Calculated properties

Task: estimate the r2SCAN+rVV10 result for an unsupported 6-cation-layer Hf$_{0.5}$Zr$_{0.5}$O$_2$ (101) slab cleaved from the tetragonal P42/nmc phase (indexed on a 3.6 × 3.6 × 5.2 Å cell, Hf and Zr in alternate planes, bare, doped with 1 Ta for Hf and 1 N for O per 45 Å² cell, dopants in the second cation layer) (remark: not checked against measurements; the doped film is only metastable).
Answer: nearest Ta–N separation 2.02 angstrom and mean change in the vectors of bonds distant from the dopant sites 0.10 angstrom